With DFT-r2SCAN, we obtain for Eu3GaO6 [Cmc21] a √⟨u²⟩ per Cartesian component for Eu at 0 K of 0.031 Å, a √⟨u²⟩ per Cartesian component for Ga at 0 K of 0.037 Å and a √⟨u²⟩ per Cartesian component for O at 0 K of 0.057 Å.